PBEsol+D3 predicts that LaAuGa2Al4 (space group P4/mmm) has a density of states within about 0.2 eV of the Fermi level of 0.246 states/eV per atom.

MACE-MPA-0 (machine-learned potential) gives In4GaAs3P2 (space group Imm2) a formation energy of -0.02 eV per atom.